hexagonal Fe3C (P6322, #182), biaxially strained by -1.5% in the (0001) plane by PET-OMat-S (machine-learned potential) → strain energy 4.213 meV atom⁻¹, direction-averaged in-plane stress σip (positive for tension) -4.519 GPa
gamma-Si3N4, biaxially strained by -1.5% in the (111) plane by MACE-MPA-0 (machine-learned potential) → strain energy 10.48 meV atom⁻¹, direction-averaged in-plane stress σip (positive for tension) -13.34 GPa
tetragonal Ti4O5 (I4/m, #87), biaxially strained by -2% in the (001) plane by DFT (PBEsol) → strain energy 13.16 meV atom⁻¹, direction-averaged in-plane stress σip (positive for tension) -11.26 GPa
trigonal In6TeSe2S3 (P3m1, #156), under uniaxial strain of -2% in the [11-20] direction by optPBE-vdW → strain energy 2.064 meV atom⁻¹, tension-positive uniaxial stress -1.080 GPa
monoclinic GaCuTeS (Cc, #9), (001) in-plane biaxial strain of +2%, no out-of-plane cell relaxation by PET-MAD-S 1.6 (machine-learned potential) → strain energy 7.479 meV atom⁻¹, direction-averaged in-plane stress σip (positive for tension) 2.524 GPa
Pb3GeO8 (P2), -4.5% biaxial strain in the (001) plane by DFT (PBEsol) → strain energy 39.26 meV atom⁻¹, direction-averaged in-plane stress σip (positive for tension) -11.55 GPa
tetragonal CdPb4Te5 (I4/mmm, #139), (001) in-plane biaxial strain of +2%, no out-of-plane cell relaxation by DFT (PBEsol) → strain energy 8.980 meV atom⁻¹, direction-averaged in-plane stress σip (positive for tension) 2.148 GPa
BaCoZnAl (R3m), +4.5% biaxial strain in the (11-20) plane by DFT (r2SCAN) (remark: doubtful) → strain energy 28.58 meV atom⁻¹
Hg4ZnSeTe4 (R3m), +1% uniaxial strain along [0001], other dimensions held by GAM (remark: doubtful: the differences between the cells may be largely numerical noise or rounding) → strain energy 0.407 meV atom⁻¹
monoclinic ZnSn2BeTe4 (C2/m, #12), (001) in-plane biaxial strain of -3%, no out-of-plane cell relaxation by DFT (PBEsol) (remark: doubtful) → strain energy 18.33 meV atom⁻¹
tetragonal Pt8Ti (I4/mmm, #139), under uniaxial strain of +1% in the [001] direction by PET-OMat-S (machine-learned potential) → strain energy 0.640 meV atom⁻¹, tension-positive uniaxial stress 1.326 GPa
monoclinic TiCaGe2O7 (C2, #5), biaxially strained by +1% in the (001) plane by rigid-ion Morse (force field) → strain energy 1.578 meV atom⁻¹, direction-averaged in-plane stress σip (positive for tension) 1.984 GPa